Simulation summary

Within a hydrogen-like model (on r2SCAN+rVV10's band mass), the point defect Cl(S) in cubic Hg3ZnS4 (space group P-43m) (remark: a hydrogen-like estimate) is found to have a donor ionisation energy (EC − ED) of 0.00 eV and a min(ET − EV, EC − ET) for the deepest defect level of 0.00 eV.
Within r2SCAN, against HSE06's band edges, interstitial Co in Zn2HfO4 (space group C2/m) is found to have a donor ionisation energy (EC − ED) of 0.29 eV and a min(ET − EV, EC − ET) for the deepest defect level of 1.83 eV.
The point defect Mg(i) in tetragonal CdZnSn2Sb4 (space group I-4) was studied in a hydrogen-like model (on r2SCAN+rVV10's band mass) (remark: a hydrogen-like estimate), where its donor ionisation energy (EC − ED) equals 0.00 eV and its min(ET − EV, EC − ET) for the deepest defect level equals 0.01 eV.
The point defect Fe(Ge) in tetragonal Be2SnGeP4 (space group I-4) was studied in r2SCAN, against HSE06's band edges, where its donor ionisation energy (EC − ED) equals 1.57 eV, its acceptor level above the VBM equals 0.52 eV and its min(ET − EV, EC − ET) for the deepest defect level equals 0.52 eV.
The point defect N(i) in cubic BaZrO3 was studied in r2SCAN, against HSE06's band edges, where its donor ionisation energy (EC − ED) equals 3.06 eV, its acceptor level above the VBM equals 2.58 eV and its min(ET − EV, EC − ET) for the deepest defect level equals 2.11 eV.
The point defect P(i) in monoclinic TaON (space group C2/m) was studied in r2SCAN, against HSE06's band edges, where its donor ionisation energy (EC − ED) equals 0.55 eV, its acceptor level above the VBM equals 2.83 eV and its min(ET − EV, EC − ET) for the deepest defect level equals 1.06 eV.
Within r2SCAN, against HSE06's band edges, the point defect Ni(Al) in orthorhombic ScAl3N4 (space group Amm2) is found to have a donor ionisation energy (EC − ED) of 3.22 eV, an acceptor level above the VBM of 2.35 eV and a min(ET − EV, EC − ET) for the deepest defect level of 1.78 eV.
Within r2SCAN, against HSE06's band edges, the point defect C(i) in orthorhombic Pb5Zr2Ti3O15 (space group Pmm2) is found to have a donor ionisation energy (EC − ED) of 1.01 eV, an acceptor level above the VBM of 2.34 eV and a min(ET − EV, EC − ET) for the deepest defect level of 1.01 eV.
Within r2SCAN+rVV10, against HSE06's band edges, the point defect Be(i) in stannite-type Cu2CdGeTe4 is found to have a donor ionisation energy (EC − ED) of 0.12 eV and a min(ET − EV, EC − ET) for the deepest defect level of 0.17 eV.
The point defect Mg(i) in monoclinic Y4C7 (space group P21/c) was studied in a hydrogen-like model (on r2SCAN's band mass) (remark: a hydrogen-like estimate), where its donor ionisation energy (EC − ED) equals 0.00 eV and its min(ET − EV, EC − ET) for the deepest defect level equals 0.01 eV.
The point defect Zr(V) in monoclinic Zn4V2O9 (space group P21) was studied in r2SCAN, against HSE06's band edges, where its donor ionisation energy (EC − ED) equals 3.06 eV, its acceptor level above the VBM equals 0.94 eV and its min(ET − EV, EC − ET) for the deepest defect level equals 0.94 eV.
The point defect Na(i) in tetragonal Cd3ZnTe4 (space group I-42m) was studied in a hydrogen-like model (on r2SCAN's band mass) (remark: a hydrogen-like estimate), where its donor ionisation energy (EC − ED) equals 0.01 eV and its min(ET − EV, EC − ET) for the deepest defect level equals 0.01 eV.
Within r2SCAN+rVV10, against HSE06's band edges, the point defect Ca(Ga) in rhombohedral Ga7Te10 (space group R32) is found to have a donor ionisation energy (EC − ED) of 1.31 eV, an acceptor level above the VBM of 0.64 eV and a min(ET − EV, EC − ET) for the deepest defect level of 0.64 eV.
The point defect Co(V) in scheelite-type YVO4 was studied in r2SCAN, against HSE06's band edges, where its donor ionisation energy (EC − ED) equals 3.52 eV, its acceptor level above the VBM equals 1.64 eV and its min(ET − EV, EC − ET) for the deepest defect level equals 1.64 eV.
The point defect Cu(i) in monoclinic Bi14Mo5O36 (space group C2) was studied in r2SCAN, against HSE06's band edges, where its donor ionisation energy (EC − ED) equals 0.75 eV, its acceptor level above the VBM equals 2.88 eV and its min(ET − EV, EC − ET) for the deepest defect level equals 1.62 eV.
The point defect Cl(S) in tetragonal SiS2 was studied in r2SCAN, against HSE06's band edges, where its donor ionisation energy (EC − ED) equals 1.56 eV, its acceptor level above the VBM equals 3.11 eV and its min(ET − EV, EC − ET) for the deepest defect level equals 1.56 eV.
The point defect P(i) in cubic Mg2C (space group Fm-3m) was studied in r2SCAN, against HSE06's band edges, where its donor ionisation energy (EC − ED) equals 0.24 eV and its min(ET − EV, EC − ET) for the deepest defect level equals 0.30 eV.
The point defect Sb(Te) in rhombohedral Mg2TeSe (space group R3m) was studied in r2SCAN+rVV10, against HSE06's band edges, where its donor ionisation energy (EC − ED) equals 2.12 eV, its acceptor level above the VBM equals 1.28 eV, its min(ET − EV, EC − ET) for the deepest defect level equals 1.28 eV, its defect emission peak energy equals 0.91 eV and its defect capture barrier Eb (classical) equals 0.46 eV.
The point defect Si(P) in orthorhombic SnPOF7 (space group Pbca) was studied in r2SCAN+rVV10, against HSE06's band edges, where its donor ionisation energy (EC − ED) equals 5.92 eV, its defect capture barrier Eb (classical) equals 0.28 eV and its acceptor-related emission peak energy equals 1.76 eV.
Interstitial S in Y3Si6N11 (space group P4bm) was studied in r2SCAN, against HSE06's band edges, where its donor ionisation energy (EC − ED) equals 2.72 eV, its acceptor level above the VBM equals 2.59 eV and its min(ET − EV, EC − ET) for the deepest defect level equals 1.71 eV.
V on Sc's site in Sc3Ga5O12 (space group Ia-3d) was studied in r2SCAN, against HSE06's band edges, where its donor ionisation energy (EC − ED) equals 3.42 eV, its acceptor level above the VBM equals 4.39 eV and its min(ET − EV, EC − ET) for the deepest defect level equals 2.03 eV.
The point defect Cu(i) in tetragonal BeSnP2 (space group I-42d) was studied in a hydrogen-like model (on r2SCAN's band mass) (remark: a hydrogen-like estimate), where its donor ionisation energy (EC − ED) equals 0.04 eV and its min(ET − EV, EC − ET) for the deepest defect level equals 0.04 eV.
The point defect Cl(i) in monoclinic Bi2Si2O7 (space group C2/m) was studied in r2SCAN, against HSE06's band edges, where its donor ionisation energy (EC − ED) equals 2.24 eV, its acceptor level above the VBM equals 1.24 eV and its min(ET − EV, EC − ET) for the deepest defect level equals 1.24 eV.
Within r2SCAN, against HSE06's band edges, V on Zn's site in Zn3WN4 (space group Pmn21) is found to have a donor ionisation energy (EC − ED) of 1.28 eV, an acceptor level above the VBM of 3.44 eV and a min(ET − EV, EC − ET) for the deepest defect level of 1.43 eV.
Within r2SCAN, against HSE06's band edges, Co on Ga's site in La3Ga5O12 (space group Ia-3d) is found to have a donor ionisation energy (EC − ED) of 3.28 eV, an acceptor level above the VBM of 2.74 eV and a min(ET − EV, EC − ET) for the deepest defect level of 2.03 eV.
Within r2SCAN, against HSE06's band edges, the point defect Va(Se) in rhombohedral Cu3VSe3S (space group R3m) is found to have a donor ionisation energy (EC − ED) of 0.94 eV and a min(ET − EV, EC − ET) for the deepest defect level of 0.79 eV.
The point defect Ag(Zn) in monoclinic ZnMo2O7 (space group P21) was studied in r2SCAN, against HSE06's band edges, where its donor ionisation energy (EC − ED) equals 3.34 eV, its acceptor level above the VBM equals 2.55 eV and its min(ET − EV, EC − ET) for the deepest defect level equals 2.30 eV.
Within r2SCAN+rVV10, against HSE06's band edges, the point defect Li(Sn) in orthorhombic SnO (space group Pmn21) is found to have a donor ionisation energy (EC − ED) of 2.05 eV.
The point defect As(Mo) in α-HfMo2O8 was studied in r2SCAN+rVV10, against HSE06's band edges, where its donor ionisation energy (EC − ED) equals 3.16 eV, its acceptor level above the VBM equals 1.52 eV and its min(ET − EV, EC − ET) for the deepest defect level equals 1.52 eV.
Within r2SCAN+rVV10, against HSE06's band edges, the point defect Al(i) in orthorhombic Mg2CdSeS2 (space group Cmc21) is found to have a donor ionisation energy (EC − ED) of 0.41 eV, an acceptor level above the VBM of 3.03 eV and a min(ET − EV, EC − ET) for the deepest defect level of 1.63 eV.
Within r2SCAN, against HSE06's band edges, interstitial Se in Bi6MoO12 (space group R-3) is found to have a donor ionisation energy (EC − ED) of 1.01 eV, an acceptor level above the VBM of 1.68 eV and a min(ET − EV, EC − ET) for the deepest defect level of 1.01 eV.
Interstitial Al in PbS (space group Cmcm) was studied in a hydrogen-like model (on r2SCAN+rVV10's band mass) (remark: a hydrogen-like estimate), where its donor ionisation energy (EC − ED) equals 0.00 eV and its min(ET − EV, EC − ET) for the deepest defect level equals 0.01 eV.